DFT results

With RPBE//rev-vdW-DF2, we obtain for MoO(OH)Cl$_{2}$ on Si-terminated Mo$_{3}$Si(110) (remark: the same calculation in rev-vdW-DF2 missed its lab check) a ΔE$_{f}$ [Mo(s), HCl(g), H$_{2}$O(g), H$_{2}$(g) reference] of -1.96 eV.